Calculated properties

crystal; symmetry; theory; result
V-Au-Ga compound V2AuGa; No. 123; r²SCAN; "unscreened plasma energy of free electrons 4.13 eV; least unscreened plasma energy over polarisations 3.07 eV; lowest plasmon 14.38 eV; sunlight absorbed by an opaque piece 48 %; daylight through a 10 nm film 21 %; width of hyperbolic range 0.00 eV"
barium palladium germanide BaPd2Ge; No. 63; r²SCAN; "unscreened plasma energy of free electrons 3.87 eV; least unscreened plasma energy over polarisations 1.33 eV; lowest plasmon 10.04 eV; sunlight absorbed by an opaque piece 48 %; daylight through a 10 nm film 38 %; width of hyperbolic range 0.33 eV"
Co2Hf4AsP; No. 6; r²SCAN; "unscreened plasma energy of free electrons 3.44 eV; least unscreened plasma energy over polarisations 2.69 eV; lowest plasmon 19.20 eV; sunlight absorbed by an opaque piece 48 %; daylight through a 10 nm film 30 %; width of hyperbolic range 0.00 eV"
Pd-Ag-Au compound Pd2Ag8Au; No. 12; r²SCAN; "unscreened plasma energy of free electrons 6.81 eV; least unscreened plasma energy over polarisations 6.70 eV; plasmonic quality −ε1/ε2 at 633 nm 1.2; sunlight absorbed by an opaque piece 24 %; daylight through a 10 nm film 40 %; width of hyperbolic range 0.00 eV"
Hf6RhIn2; P-62m; r²SCAN; "unscreened plasma energy of free electrons 3.49 eV; least unscreened plasma energy over polarisations 1.97 eV; lowest plasmon 14.89 eV; sunlight absorbed by an opaque piece 46 %; daylight through a 10 nm film 26 %; width of hyperbolic range 0.00 eV"
NiBaSbH2; No. 194; r²SCAN; "unscreened plasma energy of free electrons 3.87 eV; least unscreened plasma energy over polarisations 3.76 eV; lowest plasmon 11.95 eV; sunlight absorbed by an opaque piece 54 %; daylight through a 10 nm film 48 %; width of hyperbolic range 0.00 eV"
thulium platinum silicide TmPt2Si2; No. 139; r²SCAN; "unscreened plasma energy of free electrons 5.19 eV; least unscreened plasma energy over polarisations 4.80 eV; lowest plasmon 17.02 eV; plasmonic quality −ε1/ε2 at 633 nm 0.29; sunlight absorbed by an opaque piece 41 %; daylight through a 10 nm film 34 %"
Pt-Ag compound Pt4Ag; No. 166; r²SCAN; "unscreened plasma energy of free electrons 6.82 eV; least unscreened plasma energy over polarisations 4.88 eV; plasmonic quality −ε1/ε2 at 633 nm 0.94; sunlight absorbed by an opaque piece 23 %; daylight through a 10 nm film 21 %; width of hyperbolic range 0.00 eV"
Mg5Au4; P63/mcm; r²SCAN; "unscreened plasma energy of free electrons 5.92 eV; least unscreened plasma energy over polarisations 5.67 eV; lowest plasmon 8.95 eV; plasmonic quality −ε1/ε2 at 633 nm 1.8; sunlight absorbed by an opaque piece 17 %; daylight through a 10 nm film 26 %"
In-Bi compound InBi5; No. 65; r2SCAN+rVV10; "unscreened plasma energy of free electrons 6.40 eV; least unscreened plasma energy over polarisations 5.68 eV; lowest plasmon 13.04 eV; plasmonic quality −ε1/ε2 at 633 nm 1.1; sunlight absorbed by an opaque piece 20 %; daylight through a 10 nm film 15 %"
Mn-Cu-Zn-Ga compound MnCuZnGa; No. 47; r²SCAN; "unscreened plasma energy of free electrons 4.73 eV; least unscreened plasma energy over polarisations 4.31 eV; lowest plasmon 14.95 eV; plasmonic quality −ε1/ε2 at 633 nm 0.16; sunlight absorbed by an opaque piece 38 %; daylight through a 10 nm film 20 %"
Hf-Cu compound Hf2Cu7; No. 12; r²SCAN; "unscreened plasma energy of free electrons 3.73 eV; least unscreened plasma energy over polarisations 3.20 eV; lowest plasmon 14.83 eV; plasmonic quality −ε1/ε2 at 633 nm 0.36; sunlight absorbed by an opaque piece 37 %; daylight through a 10 nm film 26 %"
hafnium zirconium carbide HfZr5C5; No. 12; r²SCAN; "unscreened plasma energy of free electrons 3.19 eV; least unscreened plasma energy over polarisations 2.84 eV; sunlight absorbed by an opaque piece 51 %; daylight through a 10 nm film 32 %; mean interband ε2 from 800 to 2500 nm 21"
calcium gold germanide Ca2Au7Ge2; No. 12; r²SCAN; "unscreened plasma energy of free electrons 4.54 eV; least unscreened plasma energy over polarisations 3.41 eV; lowest plasmon 11.10 eV; plasmonic quality −ε1/ε2 at 633 nm 0.67; sunlight absorbed by an opaque piece 34 %; daylight through a 10 nm film 30 %"
La2RuC4; Ibam; r²SCAN; "unscreened plasma energy of free electrons 1.74 eV; least unscreened plasma energy over polarisations 1.08 eV; lowest plasmon 13.50 eV; sunlight absorbed by an opaque piece 57 %; daylight through a 10 nm film 30 %; width of hyperbolic range 0.00 eV"
Mg7In2Ga; P3m1; r²SCAN; "unscreened plasma energy of free electrons 4.60 eV; least unscreened plasma energy over polarisations 4.12 eV; lowest plasmon 11.43 eV; sunlight absorbed by an opaque piece 35 %; daylight through a 10 nm film 7 %; width of hyperbolic range 0.00 eV"
Pt-Zn compound Pt8Zn; No. 139; r²SCAN; "unscreened plasma energy of free electrons 6.49 eV; least unscreened plasma energy over polarisations 6.35 eV; plasmonic quality −ε1/ε2 at 633 nm 0.82; sunlight absorbed by an opaque piece 24 %; daylight through a 10 nm film 20 %; width of hyperbolic range 0.00 eV"
Sr-Ir-Ga-Sn compound SrIrGaSn; No. 160; r²SCAN; "unscreened plasma energy of free electrons 4.55 eV; least unscreened plasma energy over polarisations 3.50 eV; lowest plasmon 13.69 eV; plasmonic quality −ε1/ε2 at 633 nm 0.66; sunlight absorbed by an opaque piece 46 %; daylight through a 10 nm film 39 %"
Dy-Zn-Al compound DyZnAl; No. 194; r²SCAN; "unscreened plasma energy of free electrons 4.39 eV; least unscreened plasma energy over polarisations 3.81 eV; lowest plasmon 13.83 eV; plasmonic quality −ε1/ε2 at 633 nm 0.30; sunlight absorbed by an opaque piece 45 %; daylight through a 10 nm film 43 %"
Ca-Ag-Zn compound Ca5Ag4Zn; No. 123; r²SCAN; "unscreened plasma energy of free electrons 5.88 eV; least unscreened plasma energy over polarisations 5.68 eV; lowest plasmon 10.25 eV; plasmonic quality −ε1/ε2 at 633 nm 1.2; sunlight absorbed by an opaque piece 28 %; daylight through a 10 nm film 53 %"
Sc-Pd-Pt compound Sc3Pd2Pt; No. 164; r²SCAN; "unscreened plasma energy of free electrons 5.42 eV; least unscreened plasma energy over polarisations 5.33 eV; lowest plasmon 10.88 eV; plasmonic quality −ε1/ε2 at 633 nm 0.92; sunlight absorbed by an opaque piece 37 %; daylight through a 10 nm film 57 %"
Er-Ni-Al compound ErNiAl; No. 189; r²SCAN; "unscreened plasma energy of free electrons 4.17 eV; least unscreened plasma energy over polarisations 3.40 eV; lowest plasmon 15.43 eV; sunlight absorbed by an opaque piece 41 %; daylight through a 10 nm film 21 %; width of hyperbolic range 0.00 eV"
MgNi3Si2; P6/mmm; r²SCAN; "unscreened plasma energy of free electrons 5.46 eV; least unscreened plasma energy over polarisations 3.75 eV; lowest plasmon 19.11 eV; plasmonic quality −ε1/ε2 at 633 nm 0.25; sunlight absorbed by an opaque piece 41 %; daylight through a 10 nm film 28 %"
Sc-Ag-Zn compound Sc4AgZn3; No. 166; r²SCAN; "unscreened plasma energy of free electrons 4.19 eV; least unscreened plasma energy over polarisations 3.97 eV; lowest plasmon 13.21 eV; sunlight absorbed by an opaque piece 47 %; daylight through a 10 nm film 34 %; width of hyperbolic range 0.00 eV"